First-principles data

rev-vdW-DF2//r2SCAN+rVV10 run on hydroxylated α-quartz SiO2(10-10) with 7.6 vicinal silanols nm⁻², etch step (*O)2Si(OH)2 + H2O(g) + H2O(g) → (*O)Si(OH)3 + *OH + H2O(g) (H2O breaking the Si-O back bond, with a second H2O as the proton's relay; once the site has reacted with 1 H2O), lateral cell size: 1.31 nm² (remark: not checked against measurements) finished: combined adsorption energy E_ads of both molecules in the pre-reaction complex (negative if favourable) = -1.27 eV, overall reaction energy (isolated reactants to isolated products) = 0.27 eV, overall reaction energy at the best site identified (reactants and products both separated) = -0.31 eV, reaction energy from separated reactants to adsorbed products = -0.18 eV
RPBE//r2SCAN+rVV10 run on β-Si3N4(0001) (NH2: 6.0/nm², NH: 6.0/nm²), reaction N-SiH(NMe2)2* + NH3 + NH3 → N-SiH(NH2)(NMe2)* + HNMe2 + NH3 (co-reactant's ligand exchange; following N-H* + SiH(NMe2)3 → N-SiH(NMe2)2* + HNMe2; the grafted Si is bonded to one NH of the surface), computational cell spanning 1.50 nm^2 (remark: not checked against measurements) finished: E_ads of both molecules co-adsorbed before reaction, negative when bound = 0.00 eV, overall reaction energy ΔE (isolated reactants → isolated products) = -0.07 eV, energy of the separated products relative to the separated reactants for the best site identified = -0.31 eV, reaction energy from isolated reactants to adsorbed products (before desorption) = 0.00 eV, desorption energy for both volatile products = -0.07 eV